DFT results

| compound | case | method | remark | surface work function in the presence of the adsorbate [eV] |
|---|---|---|---|---|
| distorted form of the adsorbate-free c-TaN(100) surface | reacted Br2 (split into 2 × Br (on Ta)), θ = 0.65 nm⁻² | r²SCAN on r²SCAN+rVV10 geometries | the thin slab distorts; the surface is metastable, as it has a lower form; other products may be lower | 4.15 |